DFT results

* methylated a-SiO2 representing SiOCH, with surface densities of 2.8 nm⁻² for Si-CH3 and 1.4 nm⁻² for OH, reaction O-H* + Ru(EtCp)(NC4H4) → O-Ru(NC4H4)* + EtCpH (Ru(EtCp)(NC4H4) = (ethylcyclopentadienyl)(pyrrolyl)ruthenium), cell footprint 1.45 nm², gas pressure set to 10 Pa: transition-state theory on r²SCAN+rVV10 (remark: this method missed its lab check on sticking probabilities; a lower path may exist; one patch of a glass that a learned potential made; the slab may have a lower form) log10 of the rate constant of the reaction from the adsorbed state in s⁻¹ (250 °C) -10.0
* clean (111) facet of Cu, reaction [C4H9S]* + RuCpEt(CO)2 → Et* + [C4H9S]Ru(C5H5)(CO)2 (RuCpEt(CO)2 = dicarbonyl(cyclopentadienyl)(ethyl)ruthenium) at a full inhibitor layer of butanethiol (bound by BuSH → C4H9S* + ½ H2; 6.1 per nm²), cell footprint 1.48 nm², gas pressure set to 10 Pa: transition-state theory on optB88-vdW//r²SCAN+rVV10 (remark: not checked against measurements; a surface atom is drawn up, over an unknown barrier; an inhibitor lifts off the surface, over an unknown barrier; from a constrained structure, not a true saddle; the final products' energy is unknown; with estimated vibrations) log10 of the net rate per site in s⁻¹, ignoring competing reactions (150 °C) -50.0, log10 of the net rate per site in s⁻¹, ignoring competing reactions (250 °C) -40.8, log10 of the net rate per site in s⁻¹, ignoring competing reactions (350 °C) -34.5
* amorphous HfO2 with 6.7 OH per nm², reaction O-[C6H11]* + MoO2Cl2 → O-MoOCl2(O[C6H11])* at a full inhibitor layer of 3-hexyne (bound by hexyne + H* → C6H11*; 2.5 per nm²), less one molecule per cell,, 1.19 nm² cell, gas at 10 Pa: transition-state theory on HSE06-D3(BJ)//r²SCAN+rVV10 (remark: not checked against measurements; from a constrained structure, not a true saddle; one patch of a glass that a learned potential made; the product can fall back, so it assumes a further step that takes 1 s; with estimated vibrations) log10 of the net rate per site in s⁻¹, ignoring competing reactions (250 °C) -8.7, log10 of the net rate per site in s⁻¹, ignoring competing reactions (400 °C) -8.8, log10 of the net rate per site in s⁻¹, ignoring competing reactions (550 °C) -9.7
* a-Al2O3 slab with 7.2 surface OH per nm², reaction O-H* + SiH4 → O-SiH3* + H2, 1.11 nm² supercell: optB88-vdW//r²SCAN+rVV10 (remark: r2SCAN+rVV10 missed its lab check on barriers; a higher saddle may lie on the way; an unconfirmed saddle; one patch of a glass that a learned potential made; other bonds change too; the slab has a lower form) transition-state energy (relative to the separated reactants) 0.39 eV